* aqueous OH⁻ cleavage transition state of the Zn-Se bond in the Zn(OH)(H₂O)₂-SeH cluster model of ZnSe, 3 further explicit waters, etchant at 1 mol/L, hydrolysis; at this point: Zn-O forms and Zn-Se breaks: B3LYP-D4/C-PCM Zn-Se distance (bond to the leaving group) 3.471 Å, magnitude of the imaginary frequency 40 cm-1, Zn-O distance (forming bond) 2.128 Å, angle between the forming bond and the bond to the leaving group 162 degrees